Crystal, Case, Method, Remark, Impurity segregation energy with respect to a substitutional lattice site in bulk CuAl2 (negative if bound) [eV]
Al-site Mg at the symmetric tilt grain boundary with (112) boundary plane and [1-10] tilt axis in θ-CuAl2, "substituting for Al 1.1 Å from the boundary plane, one solute atom per 0.83 nm²", DFT-r2SCAN, not checked against measurements, -0.30